At the r²SCAN level, Ba5Bi3O11 (space group No. 38) shows a net magnetic moment μ of 0.00 μB per atom.

At the r²SCAN level, Sr2MgNi16 (space group No. 160) shows a net magnetic moment μ of 0.45 μB per atom.

According to r2SCAN+U, RbPuSnBr6 (space group P312) has a net magnetic moment μ of 0.56 μB per atom.

At the r2SCAN+rVV10 level, ZnCr2Te4 (space group Fd-3m) shows a net magnetic moment μ of 0.86 μB per atom.

According to r²SCAN, Hf2Cr2Si2C (space group No. 12) has a net magnetic moment μ of 0.00 μB per atom.

At the r2SCAN+U level, AgCrP2O7 (space group No. 14) shows a net magnetic moment μ of 0.00 μB per atom.

According to r2SCAN+U+rVV10, RbKCuBr4 (space group No. 11) has a net magnetic moment μ of 0.00 μB per atom.

According to r2SCAN+rVV10, Ni2HfTe3 (space group P21/m) has a net magnetic moment μ of 0.13 μB per atom.

According to r2SCAN+U, Cs2TlUI8 (space group No. 2) has a net magnetic moment μ of 0.00 μB per atom.

At the r2SCAN+rVV10 level, Li(O2)4 (space group No. 10) shows a net magnetic moment μ of 0.00 μB per atom.

According to r²SCAN, Ba20RhRu11O48 (space group No. 6) has a net magnetic moment μ of 0.04 μB per atom.

At the r2SCAN+U level, MnCrO3 (space group No. 2) shows a net magnetic moment μ of 0.00 μB per atom.

According to r²SCAN, Nb6FeAl2 (space group No. 189) has a net magnetic moment μ of 0.05 μB per atom.

According to r²SCAN, Tl2AlCr2S6 (space group No. 12) has a net magnetic moment μ of 0.49 μB per atom.

At the r2SCAN+U level, HgInUBr6 (space group P-31c) shows a net magnetic moment μ of 0.00 μB per atom.

At the r2SCAN+rVV10 level, PaSn2Se4 (space group Pbam) shows a net magnetic moment μ of 0.00 μB per atom.